Compound	Space group	Case	Functional	Formation energy [eV]
B2 GdRh	-	neutral missing rhodium atom (v_Rh), Rh-rich	r²SCAN	1.48
Sr4HfO6	R-3c	neutral O vacancy, O-rich	r²SCAN	6.85
Pt2Se3	C2/m	neutral missing selenium atom (v_Se), Se-rich	r²SCAN	0.78
AgCuZnSnTe4	I-4	neutral missing zinc atom (v_Zn), Zn-rich	r²SCAN+rVV10	1.45
CdZnS2	P-4m2	neutral missing sulfur atom (v_S), S-rich	HSE06	3.03
CuCd2GaS4	I-4	neutral missing sulfur atom (v_S), S-rich	r²SCAN	2.92
Mg2CoV2O8	Cmce	neutral missing oxygen atom (Va_O), O-rich	r²SCAN+U	4.96
AgFeV2O7	P-1	neutral missing oxygen atom (Va_O), O-rich	r²SCAN+U	2.94
MgZr(BO3)2	R-3	neutral missing oxygen atom (v_O), O-rich	r²SCAN	6.88
CdGaSbS	Pca21	neutral missing cadmium atom (v_Cd), Cd-rich	r²SCAN+rVV10	2.40
VIr2Al8	Immm	neutral missing vanadium atom (Va_V), V-rich	r²SCAN	1.51
Ti8ON3	C2/m	neutral missing nitrogen atom (v_N), N-rich	r²SCAN	4.32
Bi2NiO6	P42/mnm	neutral O vacancy, O-rich	r²SCAN	1.27
In6Se7	P21/m	neutral missing indium atom (v_In), In-rich	r²SCAN	0.39
InSbTe4	C2/m	neutral missing tellurium atom (v_Te), Te-rich	r²SCAN+rVV10	0.41
NaTa3O8	Ibam	neutral O vacancy, O-rich	r²SCAN	4.62